Q: What does PET-OMat-S (machine-learned potential) give for β-antimony dioxide (001) (thickness t = 6.5 Å)?
A: The surface energy is 0.99 J m-2.

Task: estimate the DFT (r2SCAN) result for tetragonal Ag₃CuAl₂ (110) (#99) (thickness t = 10.7 Å).
Answer: surface energy 1.08 J m-2

Task: estimate the DFT (LDA) result for the (100) surface of Zr6PtPd (I4/mmm) (11.7 Å film) (remark: doubtful: it includes the strain energy of another functional's geometry).
Answer: surface energy 1.96 J m-2

Task: estimate the r2SCAN+SOC result for tetragonal Sc₂ZrGa₂ (100) (#127) (thickness t = 11.4 Å) (remark: doubtful: it includes the strain energy of another functional's geometry).
Answer: surface energy 1.72 J m-2